Simulation summary

r2SCAN gives YPd9Ga2 [P4/mmm] a resistivity times mean free path along worst axis of 19.7 ×10⁻¹⁶ Ω m². r2SCAN gives SrZn2In5 [Immm] a resistivity times mean free path along worst axis of 24.1 ×10⁻¹⁶ Ω m². r2SCAN+U gives BaLaNiO4 [I4mm] a resistivity times mean free path along worst axis of 497 ×10⁻¹⁶ Ω m² and a spin polarisation of current of 100 %. r2SCAN predicts that HfTi2Pd2 [I4/mmm] has a resistivity times mean free path along worst axis of 25.4 ×10⁻¹⁶ Ω m² and a spin polarisation of current of 1 %. r2SCAN gives ZrNbNiSi2 [C2/m] a resistivity times mean free path along worst axis of 20.3 ×10⁻¹⁶ Ω m². r2SCAN gives ScZrAg [C2/m] a resistivity times mean free path along worst axis of 23.8 ×10⁻¹⁶ Ω m². r2SCAN gives Sr2InGa4Al3 [P-4m2] a resistivity times mean free path along worst axis of 66.2 ×10⁻¹⁶ Ω m². r2SCAN predicts that Sc6GeSb2Te3 [C2/m] has a resistivity times mean free path along worst axis of 27.1 ×10⁻¹⁶ Ω m². r2SCAN gives SrCu2AlSi [Imm2] a resistivity times mean free path along worst axis of 15.2 ×10⁻¹⁶ Ω m². r2SCAN gives Y2Co2Ag [P4/mbm] a resistivity times mean free path along worst axis of 21.0 ×10⁻¹⁶ Ω m² and a spin polarisation of current of 46 %. r2SCAN gives Ta5W [Cmmm] a resistivity times mean free path along worst axis of 8.36 ×10⁻¹⁶ Ω m². r2SCAN gives Sc3MgPd12 [P4/mmm] a resistivity times mean free path along worst axis of 15.8 ×10⁻¹⁶ Ω m². r2SCAN gives Ca3CuGa2 [Pnma] a resistivity times mean free path along worst axis of 41.5 ×10⁻¹⁶ Ω m². r2SCAN gives FeNiRh [Imm2] a resistivity times mean free path along worst axis of 14.4 ×10⁻¹⁶ Ω m² and a spin polarisation of current of 78 %. r2SCAN predicts that Sc2HfS4 [Cmmm] has a resistivity times mean free path along worst axis of 19.5 ×10⁻¹⁶ Ω m². r2SCAN predicts that SrScIrO6 [P312] has a resistivity times mean free path along worst axis of 107 ×10⁻¹⁶ Ω m² and a spin polarisation of current of 100 %.